Q: What does HSE06 on r²SCAN+rVV10 geometries give for Hf₀.₅Zr₀.₅O₂ (polar orthorhombic Pca2₁) doped with Zn on 3.12% of the cation sublattice and charge-balanced by vacancies on 1.56% of O sites ((111) film, biaxial strain ε = -2%, one quasi-random cation arrangement in a Zr₁₆Hf₁₅ZnO₆₃ cell) (remark: not checked against measurements)?
A: The calculated bandgap energy (counting any defect levels) is 5.17 eV.

Q: What does B2GP-PLYP-D3(BJ)//ωB97X-D3(BJ) give for the gas-phase ion-pair dissociation e⁻ + WOF₄(AsH₃) → WOF₃(AsH₃)⁺ + F⁻ + e⁻ (remark: not checked against measurements)?
A: The minimum energy thermochemically required for the reaction at 0 K is 9.20 eV.

Q: What does r²SCAN + transition-state theory give for hydrogen interstitial (H_i) in a-In-Ga-Zn-O with In:Ga:Zn = 2:1:1 (171-atom cell, configuration 6) (remark: a learned potential made the glass; not checked against measurements)?
A: The H/D isotope effect on diffusivity (DH/DD) at 100 °C is 1.9, the H/D isotope effect on diffusivity (DH/DD) at 200 °C is 1.7, the H/D isotope effect on diffusivity (DH/DD) at 300 °C is 1.6 and the H/D isotope effect on diffusivity (DH/DD) at 400 °C is 1.5.

Task: estimate the ωB97M-V//r²SCAN+rVV10 result for the reaction Ga* + 3 F* + 2 HCOOH(g) → Ga vacancy + GaF(HCOO)2(g) + 2 HF(g) at a top Ga atom (originally bonded to 5 F) on GaF₃(011̄2) at its fivefold site (periodic surface cell, 2.01 nm² in area) (remark: r2SCAN+rVV10 missed its lab check on which materials etch).
Answer: total reaction energy per atom removed 3.99 eV

Q: What does harmonic transition-state theory on r²SCAN+rVV10//rev-vdW-DF2 give for the reaction Al(CH3CH(CH2)CH3)2(dmap)* → Al(CH3CH(CH2)CH3)2* + dmap* on Al/Ni-terminated NiAl(110) (dmap: 1-dimethylamino-2-propoxide) (remark: the same calculation in rev-vdW-DF2 missed its lab check on barriers; only an estimate, as no saddle converged)?
A: The decadic logarithm of the forward rate coefficient in s⁻¹ at 200 °C is 4.5, the decadic logarithm of the forward rate coefficient in s⁻¹ at 300 °C is 6.1, the decadic logarithm of the forward rate coefficient in s⁻¹ at 400 °C is 7.2, the 300 °C reverse rate constant per site at unit coverages, log10(k/s⁻¹) is 7.8 and the log10 of the reactive sticking probability at 300 °C is 0.0.

Q: What does HSE06 on r²SCAN+rVV10 geometries give for a perovskite SrTiO₃ supercell of 8 formula units with 1 Sr vacancy and 1 O vacancy (space group Cm, lowest-energy configuration sampled, fully relaxed at zero pressure) (remark: not checked against measurements)?
A: The calculated bandgap energy is 3.52 eV.

Q: What does TASK on r²SCAN geometries give for rhombohedral InGaZnO₄ (R3m) with Ca substituting for 25% of the Zn (3.1×10²¹ dopants per cm³) (Ga and Zn on separate crystal planes, periodically arranged neutral dopants, cell fixed to the undoped r2SCAN one, spin-orbit interaction omitted) (remark: not checked against measurements)?
A: The host-core-aligned shift of the valence band maximum (VBM) with doping is -0.263 eV, the remaining spectral weight at the top of the valence band is 79 %, the atom-projected weight of Ca at the valence band edge EV is 1.8 %, the EC(doped) − EC(undoped) with the host cores aligned is 0.172 eV, the spectral weight retained by the conduction band edge is 93 % and the Ca-projected weight of the conduction-band edge is 0.6 %.

Task: estimate the transition-state theory on r²SCAN+rVV10 result for Mo(CO)6 adsorbed on a full inhibitor layer of 1-hexyne (bound by BuCCH → C6H9* + ½ H2; 5.9 per nm²) on clean Mo(110) (lateral cell area 1.54 nm², under 10 Pa of gas) (remark: not checked against measurements; with estimated vibrations).
Answer: log10 of the equilibrium fractional coverage by the intact molecule at 250 °C, ignoring reactions -9.9

Task: estimate the r²SCAN+rVV10 result for one In atom on defect-free freestanding single-layer 1T-HfSe₂ (at the highest point of the minimum-energy path through the sheet).
Answer: atom–sheet distance, measured from the sheet's mid-plane 0.78 angstrom, In Bader charge 0.61 e, local magnetic moment on the In atom from Hirshfeld partitioning 0.02 μ_B, net spin magnetization 1 μ_B, distance of closest approach between In and Se atoms 2.48 angstrom and distance of closest approach between In and Hf atoms 2.70 angstrom

Q: What does PBEsol ΔSCF on r²SCAN+rVV10 geometries give for a B atom (in BCl2; bonded to 2 Cl, and to N of the surface) of the adsorbed product of the step N-H* + BCl3 → N-BCl2* + HCl on β-Si3N4(0001) with 6.0 NH2 and 6.0 NH per nm² (coverage 0.67 per nm²) (remark: not checked against measurements; the product may have lower forms; less sure, as electrons probably drifted into a level that the hole pulls down)?
A: The boron 1s core-electron binding energy shift (ΔCEBE) from B bonded to 3 Cl in gaseous BCl₃ is -3.78 eV.

Q: What does r²SCAN+rVV10//rev-vdW-DF2 give for splitting of chemisorbed CH₃CNCH₃ into adsorbed CH₃CNCH₂ and a hydrogen adatom on Al-terminated θ-CuAl₂(001) (remark: the same calculation in rev-vdW-DF2 missed its lab check)?
A: The intrinsic activation energy of the surface step, from the adsorbed reactant is 0.92 eV.

Task: estimate the detailed balance with unit sticking on optB88-vdW//rev-vdW-DF2 result for surface-bound CH₃CHCH₂ on IrSi (011) in the b < a < c axis setting, Si-terminated (remark: the same calculation in rev-vdW-DF2 missed its lab check on binding energies).
Answer: log10 k_des(200 °C) in s⁻¹ 7.0, log10 k_des(300 °C) in s⁻¹ 8.9 and log10 k_des(400 °C) in s⁻¹ 10.2

Task: estimate the DFT (r2SCAN) result for gadolinium and germanium co-doped monoclinic HfO₂ (P21/c) on 12.5% and 6.25% of cation sites respectively, with 3.12% of O sites vacant for charge compensation (σ = 0, single SQS configuration, Hf₂₆Gd₄Ge₂O₆₂) (remark: not checked against measurements; a more distorted form of the stress-free monoclinic phase is lower).
Answer: shortest cell edge in the pseudocubic setting 5.138 angstrom, intermediate pseudo-cubic cell parameter 5.183 angstrom and longest pseudocubic lattice parameter 5.363 angstrom

Task: estimate the r²SCAN+rVV10 on rescaled rev-vdW-DF2 geometries result for N in place of one Ti atom 5.1 Å below the Si/Ti-terminated TiSi(210) surface (axes b < c < a, N relaxes off the site) (remark: the same calculation in rev-vdW-DF2 missed its lab check on pure metals).
Answer: substitution energy of N for Ti (N referenced to gas-phase NH₃ minus 3/2 H₂, Ti to solid Ti) 4.19 eV

Q: What does HISS give for the point defect Mg(Si) in 4H-SiC (Si(k) site, total magnetization 1 μ_B (q = -1) and 0 μ_B (q = -2)) (remark: such values missed their lab check)?
A: The energy released on relaxing charge state -1 from the equilibrium geometry of charge state -2 to its own is 0.45 eV, the Huang-Rhys parameter for charge state -1, from the relaxed geometry of charge state -2 is 6.3, the effective phonon energy ħΩ in charge state -1, along the -1/-2 configuration coordinate is 65 meV, the energy released on relaxing charge state -2 from the equilibrium geometry of charge state -1 to its own is 0.51 eV, the Huang-Rhys parameter for charge state -2, from the relaxed geometry of charge state -1 is 6.7 and the effective phonon energy ħΩ in charge state -2, along the -1/-2 configuration coordinate is 71 meV.

Task: estimate the DFT (LDA) result for anatase TiO2 with 2 Al for Ti and 2 Cl for O in 8 formula units (lowest arrangement found, stress-free, space group P-1, the ideal anatase cell's axes a ≤ b, single domain at 0 K and fixed strain) (remark: the same calculation in r2SCAN+rVV10 missed its lab check).
Answer: a-axis relative permittivity between −1 and +1 MV/cm 21.0, induced dipole moment per unit volume along a at 1 MV/cm 1.77 μC/cm² and ESD at 1 MV/cm along a 0.88 J/cm³